First-principles data

tetragonal zircon bismuth orthovanadate / DD-RSH-CAM with spin-orbit coupling / calculated excess of the least direct gap over the band gap by DD-RSH-CAM: 0.00 eV